Simulation summary

In3Al2N5 [C2/m] by HSE06 → computed minimum vertical band gap 2.816 eV; vs expt.: Al0.40In0.60N (alloy, P63mc): optical gap 2.3 eV (film, 298 K, apparent gap, high residual carrier concentration, optical transmittance)